2H-WSe2 (space group P63/mmc); PBE+D3(BJ); calculated density 9.521 g/cm^3; mean nearest-neighbour distance 2.536 Å; lattice parameter a 3.281 Å; lattice parameter c 12.79 Å; mean separation ⟨d⟩ between selenium and its 3 closest neighbors 2.536 Å; vs experiment: density 9 g/cm³ (hexagonal), a = 3.29, c = 12.95 Å (hexagonal)
YCuZnP2 (space group P3m1); DFT (PBE); calculated density 5.179 g/cm^3; mean nearest-neighbour distance 2.483 Å; lattice parameter a 3.978 Å; lattice parameter c 6.547 Å; mean separation ⟨d⟩ between yttrium and its 12 closest neighbors 3.082 Å